amorphous SiO2 with 4.1 OH per nm², inhibitor layer of phenylphosphonic acid (bound by PhPO3H2 + OH* → PC6H6O3* + H2O), 1.45 nm² cell
functional: ωB97M-V//r2SCAN+rVV10
remark: r2SCAN+rVV10 missed its lab check on layers' densities and losses; one patch of a glass that a learned potential made; the slab has a lower form
θ_sat, until sites run out or further molecules gain over 0.8 eV less than the first: 3.4 molecules per nm²